(001) TiTa2Si6 surface in C222, 13.1-Å-thick slab | PET-OMAD-S (machine-learned potential) | surface formation energy: 2.35 J/m^2